DFT results

Compound; Symmetry; Method; Magnetization M [Bohr magnetons per atom]
TaCoNiGa; P4/nmm; PBEsol; 0.2